First-principles data

MnCu3Al4 [P4/mmm, No. 123]; PBEsol+DMFT; maximum long-time d-shell magnetic moment in the paramagnetic phase 2.477 μB; maximum equal-time d-shell moment 2.885 μB
Co2Si3, thin (0001)-oriented layer, about 9 Å thick, with Al for the outermost Si; PBEsol+DMFT; maximum long-time d-shell magnetic moment in the paramagnetic phase 0.062 μB; maximum equal-time d-shell moment 1.305 μB; quasi-particle mass in units of the bare band mass 1.168
MnPdCu4 [F-43m]; PBEsol+DMFT; maximum long-time d-shell magnetic moment in the paramagnetic phase 3.892 μB; maximum equal-time d-shell moment 3.976 μB
Ta5Nb2C7 [R-3m, No. 166], substitutional chlorine on the carbon site (ClC) (site 3 of 4), 14.3% Cl; PBEsol+DMFT; maximum long-time d-shell magnetic moment in the paramagnetic phase 0.066 μB; maximum equal-time d-shell moment 1.658 μB
IrCoPbO6 [P312]; PBEsol+DMFT; maximum long-time d-shell magnetic moment in the paramagnetic phase 0.072 μB; maximum equal-time d-shell moment 1.223 μB
Ta2MoSi2 [P4/mbm, No. 127]; PBEsol+DMFT; maximum long-time d-shell magnetic moment in the paramagnetic phase 0.151 μB; maximum equal-time d-shell moment 1.736 μB; quasi-particle mass in units of the bare band mass 1.067
Cr6GaAs [Pm-3]; PBEsol+DMFT; maximum long-time d-shell magnetic moment in the paramagnetic phase 0.198 μB; maximum equal-time d-shell moment 1.972 μB
MgAl2O4 spinel [Fd-3m, No. 227], substitutional copper on the magnesium site (CuMg), 25% Cu; PBEsol+DMFT; maximum long-time d-shell magnetic moment in the paramagnetic phase 0.944 μB; maximum equal-time d-shell moment 0.974 μB
Co2AlSi2 [P-3m1, No. 164], substitutional arsenic on the cobalt site (AsCo), 16.7% As; PBEsol+DMFT; maximum long-time d-shell magnetic moment in the paramagnetic phase 0.058 μB; maximum equal-time d-shell moment 1.304 μB
YRuO3 (001) [Pnma, No. 62], 10.2 Å film; PBEsol+DMFT; maximum long-time d-shell magnetic moment in the paramagnetic phase 0.721 μB; maximum equal-time d-shell moment 1.480 μB; quasi-particle mass in units of the bare band mass 2.167
CoPt3 [Pm-3m]; PBEsol+DMFT; maximum long-time d-shell magnetic moment in the paramagnetic phase 1.663 μB; maximum equal-time d-shell moment 1.948 μB
kusachiite (Bi2CuO4); PBEsol+DMFT (remark: not the ground state); maximum long-time d-shell magnetic moment in the paramagnetic phase 0.808 μB; maximum equal-time d-shell moment 0.926 μB
Ti5Co3Al2 [P4/mmm, No. 123]; PBEsol+DMFT; maximum long-time d-shell magnetic moment in the paramagnetic phase 0.362 μB; maximum equal-time d-shell moment 1.661 μB; quasi-particle mass in units of the bare band mass 1.450
Ni2AlB2 [P2/m]; PBEsol+DMFT; maximum long-time d-shell magnetic moment in the paramagnetic phase 0.000 μB; maximum equal-time d-shell moment 1.016 μB; quasi-particle mass in units of the bare band mass 1.114
Zr3VSe8 [R-3m, No. 166]; PBEsol+DMFT; maximum long-time d-shell magnetic moment in the paramagnetic phase 1.311 μB; maximum equal-time d-shell moment 2.080 μB; quasi-particle mass in units of the bare band mass 2.031
V [Pm-3n, No. 223]; PBEsol+DMFT; maximum long-time d-shell magnetic moment in the paramagnetic phase 0.315 μB; maximum equal-time d-shell moment 1.947 μB; quasi-particle mass in units of the bare band mass 1.329
ScNiGa2 (001) [Cmcm, No. 63], 9.6 Å film; PBEsol+DMFT; maximum long-time d-shell magnetic moment in the paramagnetic phase 0.048 μB; maximum equal-time d-shell moment 1.014 μB; quasi-particle mass in units of the bare band mass 1.075
Ba3Fe2BiO9 [P-3m1, No. 164], neutral missing barium atom (VBa) (site 1 of 2), 30-atom cell; PBEsol+DMFT; maximum long-time d-shell magnetic moment in the paramagnetic phase 3.375 μB; maximum equal-time d-shell moment 3.588 μB
MgFe2P2O8 [P1, No. 1]; PBEsol+DMFT; maximum long-time d-shell magnetic moment in the paramagnetic phase 3.870 μB; maximum equal-time d-shell moment 3.888 μB
MoRh2Co (100) [I4/mmm, No. 139], 5.6 Å film; PBEsol+DMFT; maximum long-time d-shell magnetic moment in the paramagnetic phase 1.601 μB; maximum equal-time d-shell moment 1.896 μB; quasi-particle mass in units of the bare band mass 3.333
AuCu2AlS4 [I-42m, No. 121]; PBEsol+DMFT; maximum long-time d-shell magnetic moment in the paramagnetic phase 0.020 μB; maximum equal-time d-shell moment 0.414 μB
Sc2CoRuC4 [P-4m2, No. 115]; PBEsol+DMFT; maximum long-time d-shell magnetic moment in the paramagnetic phase 0.253 μB; maximum equal-time d-shell moment 1.504 μB; quasi-particle mass in units of the bare band mass 1.279
MnGa3 [P42/mnm, No. 136]; PBEsol+DMFT; maximum long-time d-shell magnetic moment in the paramagnetic phase 0.800 μB; maximum equal-time d-shell moment 2.047 μB
VIr2 [I41/amd, No. 141]; PBEsol+DMFT; maximum long-time d-shell magnetic moment in the paramagnetic phase 0.283 μB; maximum equal-time d-shell moment 1.847 μB; quasi-particle mass in units of the bare band mass 1.228
Pd2Al, thin (001)-oriented layer, about 15 Å thick, with Ag for the outermost Pd; PBEsol+DMFT; maximum long-time d-shell magnetic moment in the paramagnetic phase 0.007 μB; maximum equal-time d-shell moment 0.658 μB; quasi-particle mass in units of the bare band mass 1.011
PdAgTl2Cl6 [Fm-3m, No. 225], substitutional tin on the thallium site (SnTl), 1 in 8; PBEsol+DMFT; maximum long-time d-shell magnetic moment in the paramagnetic phase 0.369 μB; maximum equal-time d-shell moment 1.069 μB
Fe3Ge [Fm-3m], Pt substituting for Ge, 1 in 8; PBEsol+DMFT; maximum long-time d-shell magnetic moment in the paramagnetic phase 2.409 μB; maximum equal-time d-shell moment 2.658 μB
Cr2O3, thin (010)-oriented layer, about 8 Å thick; PBEsol+DMFT (remark: not the ground state); maximum long-time d-shell magnetic moment in the paramagnetic phase 2.888 μB; maximum equal-time d-shell moment 3.029 μB
Mg3VRh4 [P4/mmm]; PBEsol+DMFT; maximum long-time d-shell magnetic moment in the paramagnetic phase 0.550 μB; maximum equal-time d-shell moment 1.927 μB
Mn4C [Pm-3m, No. 221]; PBEsol+DMFT; maximum long-time d-shell magnetic moment in the paramagnetic phase 3.796 μB; maximum equal-time d-shell moment 3.916 μB
CaCrF5 [C2/c, No. 15]; PBEsol+DMFT; maximum long-time d-shell magnetic moment in the paramagnetic phase 2.932 μB; maximum equal-time d-shell moment 3.014 μB
Ir2RhAl8, (001) film, about 11 Å thick (on the ordered crystal's own axes), with Pt for the outermost Al; PBEsol+DMFT; maximum long-time d-shell magnetic moment in the paramagnetic phase 0.031 μB; maximum equal-time d-shell moment 1.136 μB; quasi-particle mass in units of the bare band mass 1.007